ordered Mg0.5Zn0.5La2Ag (space group #166), uniaxial [0001] strain of +1%, laterally clamped / r²SCAN+D3(BJ)-ATM / density of states within about 0.2 eV of the Fermi energy: 1.032 states/eV per atom / total energy per atom referenced to zero strain: 0.726 meV/atom / uniaxial stress σ (positive in tension): 0.798 GPa
SrMgAg2In2 (space group #164), (0001) biaxial strain, ε = +0.5% / TM / density of states within about 0.2 eV of the Fermi energy: 0.433 states/eV per atom / total energy per atom referenced to zero strain: 0.381 meV/atom / average in-plane stress (tensile positive): 0.641 GPa